HfPtNi2Si4 in Pm, monoclinic was studied in WC (remark: doubtful: it includes the strain energy of another functional's geometry), where its ΔEf equals -0.53 eV/atom.